First-principles data

Be3Ni2Zr (#191) by r²SCAN => volumetric mass density 5.83 g/cc, ΔE vs. competing phases -32 meV per atom, E_coh 4.85 eV/atom, DOS(EF) 0.55 per eV per atom
ZnTl6S4 (#186) by r²SCAN+rVV10 => volumetric mass density 7.69 g/cc, ΔE vs. competing phases 82 meV per atom, E_coh 2.99 eV/atom
alpha-gallium germanium telluride by r²SCAN+D4 => volumetric mass density 5.37 g/cc, ΔE vs. competing phases -3 meV per atom [observed: density 5.46 g/cm³ (rhombohedral, calculated from lattice parameters, X-ray)]
rock-salt LaP (Fm-3m) by r²SCAN => volumetric mass density 5.04 g/cc, ΔE vs. competing phases -235 meV per atom, E_coh 5.48 eV/atom [observed: density 5.22 g/cm³, cohesive energy 1050 kJ/mol, or 5.441 eV per atom (heats of formation)]